* Sn2Si3CGe4(010) surface (space group Cm), film 3.9 angstroms in thickness: DFT (PBE) ionization potential 4.90 eV
* ordered InP0.5As0.5(11-20) surface (space group P3m1), film 4.2 angstroms in thickness: DFT (LDA) ionization potential 5.56 eV
* TiPI (space group P3m1), 2D slab, 2-layer-thick film: PBE+D3(BJ) (remark: doubtful) ionization potential 3.78 eV
* wurtzite ZnSe(10-10) surface, film 3.5 angstroms in thickness: DFT (PBE) ionization potential 5.61 eV [experiment: ZnSe (F-43m): ionisation energy 6.7 eV (sum of band gap and electron affinity)]